Calculated properties

Crystal & Symmetry & Case & Functional & Remark & Result \\
\hline
pyrite-type palladium pernitride & - & point defect Na_{Pd}, 1-in-8 replacement & vdW-DF3-opt1 & - & calculated E_gap (HOMO-LUMO) 0.000 eV \\
orthorhombic lanthanum gallate & #62 & point defect Eu_{La}, 1-in-8 replacement & HSE06 & - & calculated E_gap (HOMO-LUMO) 2.835 eV; M_tot per cell 6 μ_B; largest local spin magnetic moment μ_spin 5.909 μ_B \\
Sn4Ge9Si3 & P1 & P substituting for Ge (site 7 of 9), 1 in 18 & r²SCAN+rVV10 & - & calculated E_gap (HOMO-LUMO) 0.000 eV \\
ordered Ge0.4375Si0.5625 & #8 & point defect P_{Si} (site 7 of 9), 3.7% P substitution & PBEsol & - & calculated E_gap (HOMO-LUMO) 0.000 eV \\
RbLaW2O8 (rubidium lanthanum tungstate) & #12 & point defect P_{O} (site 4 of 5), 1-in-16 replacement & PBEsol & - & calculated E_gap (HOMO-LUMO) 0.359 eV \\
Ba2CdPoO6 & #225 & - & revM06 & - & calculated E_gap (HOMO-LUMO) 2.645 eV \\
lithium niobite (LiNbO2) & - & point defect Na_{Li}, 25% Na substitution & evGW@r²SCAN & - & calculated E_gap (HOMO-LUMO) 2.645 eV \\
SnC2O4 (tin(II) oxalate) & #15 & point defect P_{C}, 1-in-12 replacement & RS-DDH & - & calculated E_gap (HOMO-LUMO) 2.664 eV; M_tot per cell 1 μ_B; largest local spin magnetic moment μ_spin 0.214 μ_B \\
K2Hg2AsSb & #156 & neutral point defect As_{Sb}, supercell of 24 atoms & HSE12s & - & calculated E_gap (HOMO-LUMO) 0.061 eV \\
Li3TaO4 & I-43m & neutral O vacancy (next to 3 Li and 3 Ta), 32-atom cell & GW (G₀W₀@PBE) & - & calculated E_gap (HOMO-LUMO) 3.381 eV \\
SnGe3 & C2/m & neutral Sn-on-Ge antisite (site 6 of 6), 32-atom cell & WC & - & calculated E_gap (HOMO-LUMO) 0.000 eV \\
cation-ordered rock-salt lithium orthoniobate & - & point defect Sr_{Nb}, 1-in-4 replacement & RS-DDH & - & calculated E_gap (HOMO-LUMO) 3.763 eV; M_tot per cell 3 μ_B; largest local spin magnetic moment μ_spin 0.789 μ_B \\
In5Al2As7 & I-4m2 & Zn substituting for In (site 1 of 3), 1 in 10 & PBEsol & - & calculated E_gap (HOMO-LUMO) 0.000 eV \\
rhombohedral lithium niobate & #161 & neutral point defect F_{i}, supercell of 40 atoms & GW (G₀W₀@HSE06) & - & calculated E_gap (HOMO-LUMO) 3.390 eV \\
ordered Si0.5Ge0.5 & #5 & neutral point defect v_{Si} (site 1 of 3), supercell of 30 atoms & GFN1-xTB (tight binding) & - & calculated E_gap (HOMO-LUMO) 0.000 eV \\
Hf2ZrSn2Se10 & P-1 & - & r²SCAN+D3(BJ)-ATM & - & calculated E_gap (HOMO-LUMO) 0.171 eV \\
Cu2HgI4 (copper(I) tetraiodomercurate(II)) & #111 & - & HSE06 & - & calculated E_gap (HOMO-LUMO) 1.411 eV \\
In3P2As & #6 & point defect Sb_{P} (site 3 of 4), 25% Sb substitution & B1WC & doubtful: the run may have ended in a false, metastable or unconverged electronic or spin state & calculated E_gap (HOMO-LUMO) 0.136 eV \\
In8P2As3Sb3 & Cm & Zn substituting for In (site 1 of 8), 1 in 24 & HSE06 & - & calculated E_gap (HOMO-LUMO) 0.000 eV \\
In4Ga3As7 & #1 & neutral point defect v_{As} (site 2 of 7), supercell of 28 atoms & r²SCAN+D3(BJ) & - & calculated E_gap (HOMO-LUMO) 0.000 eV \\
InBiO4 & #65 & point defect N_{O} (next to 2 Bi and 1 In), 1-in-16 replacement & LDA+SOC & - & calculated E_gap (HOMO-LUMO) 0.000 eV \\
Ba2ScAsO6 & #225 & point defect Sn_{As}, 1-in-4 replacement & DD-r²SCANH & - & calculated E_gap (HOMO-LUMO) 0.000 eV; largest local spin magnetic moment μ_spin 0.054 μ_B \\
ordered AlP0.5Sb0.5 & #160 & neutral point defect v_{Al} (next to 3 P and 1 Sb), supercell of 72 atoms & PBEsol & - & calculated E_gap (HOMO-LUMO) 0.000 eV \\
Mg2Cd5ZnS8 & #8 & neutral point defect Mg_{i}, supercell of 32 atoms & LDA & - & calculated E_gap (HOMO-LUMO) 0.555 eV \\
CuZnP2O7 & C2 & - & HSE06 & - & calculated E_gap (HOMO-LUMO) 3.524 eV; largest local spin magnetic moment μ_spin 0.813 μ_B \\
InAl3P3As & Pmm2 & neutral P-on-In antisite, 32-atom cell & HSE06 & doubtful: the k-points may have missed a band edge, or a crossing of bands & calculated E_gap (HOMO-LUMO) 0.493 eV \\
MgC2O4 (magnesium oxalate) & #14 & neutral point defect Cu_{i}, supercell of 28 atoms & HSE06 & - & calculated E_gap (HOMO-LUMO) 0.000 eV \\
AgNCO & #63 & point defect Cr_{Ag}, 12.5% Cr substitution & DD-r²SCANH & - & calculated E_gap (HOMO-LUMO) 0.968 eV; M_tot per cell 5 μ_B; largest local spin magnetic moment μ_spin 3.796 μ_B \\
AlB5P5As & #6 & - & PBEsol & - & calculated E_gap (HOMO-LUMO) 0.000 eV \\
CaInVF6 & #149 & neutral point defect Xe_{i}, supercell of 27 atoms & r²SCAN & - & calculated E_gap (HOMO-LUMO) 0.000 eV \\
TiSe5 & #63 & - & HSE06+D3(BJ) & - & calculated E_gap (HOMO-LUMO) 0.000 eV \\
Li5PS & #123 & point defect Ge_{P}, 1-in-8 replacement & PBEsol & - & calculated E_gap (HOMO-LUMO) 0.000 eV \\